Calculated properties

Calculations on AlTaNbMo3 (space group Cmm2) with revPBE yield an electronic DOS in a window of about ±0.2 eV centered on the Fermi energy of 0.500 states/eV per atom.
Calculations on a 2D form of In6GeSSe4 with LDA yield an electronic DOS in a window of about ±0.2 eV centered on the Fermi energy of 0.162 states/eV per atom.
Calculations on TiYAl2O6 (space group P4/mmm) with r2SCAN+rVV10 yield an electronic DOS in a window of about ±0.2 eV centered on the Fermi energy of 0.248 states/eV per atom, an electron spin polarization in an energy window around EF of 100 % and a highest spin moment of any atom of 1.034 Bohr magnetons.
Calculations on SbNbBi2I2 (space group P-6m2) with MS2 yield an electronic DOS in a window of about ±0.2 eV centered on the Fermi energy of 0.688 states/eV per atom.
Calculations on MgLa6Al (space group P4/mmm) with PBEsol yield an electronic DOS in a window of about ±0.2 eV centered on the Fermi energy of 1.285 states/eV per atom, an isotropic shear modulus μ (Hill approximation) of 21.42 GPa, a Hill-averaged Young's modulus of 54.15 GPa, an elastic tensor component C11 of 60.23 GPa, an elastic tensor component C12 of 28.29 GPa and an elastic tensor component C13 of 27.01 GPa.
Calculations on Lu2Sc2Si3 (space group P-6m2) with PW91 yield an electronic DOS in a window of about ±0.2 eV centered on the Fermi energy of 0.777 states/eV per atom.
With PBE, we obtain for rock salt lanthanum monoarsenide (space group Fm-3m) (+0.5% uniaxial strain along [110]) (remark: doubtful) an electronic DOS in a window of about ±0.2 eV centered on the Fermi energy of 0.102 states/eV per atom.
Calculations on rock salt carborundum with PBE+D3(BJ) yield an electronic DOS in a window of about ±0.2 eV centered on the Fermi energy of 0.159 states/eV per atom and a mean magnitude of the group velocity on the Fermi surface of 4.986 10⁵ m/s.
With r2SCAN, we obtain for hcp Ir (space group P63/mmc) (at 10 GPa) an electronic DOS in a window of about ±0.2 eV centered on the Fermi energy of 1.103 states/eV per atom.
Calculations on zinc blende SnGe with AM05 (remark: doubtful) yield an electronic DOS in a window of about ±0.2 eV centered on the Fermi energy of 0.038 states/eV per atom.
With PBEsol, we obtain for Ta3V3GaGe (space group R3) (+0.75% biaxial strain in the (10-10) plane) an electronic DOS in a window of about ±0.2 eV centered on the Fermi energy of 1.520 states/eV per atom, an E_strained − E_unstrained of 0.627 meV/atom and a half-trace of the in-plane stress tensor (compression negative) of 0.981 GPa.
Calculations on ReCoGe2 (space group P21) with PBE (remark: doubtful) yield an electronic DOS in a window of about ±0.2 eV centered on the Fermi energy of 0.425 states/eV per atom.
With LDA, we obtain for Zn2InAl3 (space group Fmm2) (on the lattice of Cu2InAl3) an electronic DOS in a window of about ±0.2 eV centered on the Fermi energy of 0.347 states/eV per atom.
With PBE, we obtain for NbWGeSi3 (space group Amm2) an electronic DOS in a window of about ±0.2 eV centered on the Fermi energy of 0.267 states/eV per atom.
Calculations on CaMgHfGe2 (space group Cmmm) (+2% biaxial strain in the (001) plane) with PBEsol yield an electronic DOS in a window of about ±0.2 eV centered on the Fermi energy of 0.306 states/eV per atom, an E_strained − E_unstrained of 6.334 meV/atom and a half-trace of the in-plane stress tensor (compression negative) of 2.379 GPa.
Calculations on Ti (space group Im-3m) with PBEsol yield an electronic DOS in a window of about ±0.2 eV centered on the Fermi energy of 2.157 states/eV per atom and a mean magnitude of the group velocity on the Fermi surface of 3.112 10⁵ m/s.